Simulation summary

At the PBEsol on r²SCAN geometries level, solute Sb atoms in Au (space group #225) (remark: the same calculation in r2SCAN missed its lab check on differences between solutes) shows an equilibrium vacancy-mechanism diffusion activation energy Q, measured from its lowest-energy site of 1.19 eV. According to optB86b-vdW on r²SCAN geometries, solute Li atoms in Hf (space group #194) (remark: the same calculation in r2SCAN missed its lab check on differences between solutes) has an equilibrium vacancy-mechanism diffusion activation energy Q, measured from its lowest-energy site of 3.15 eV.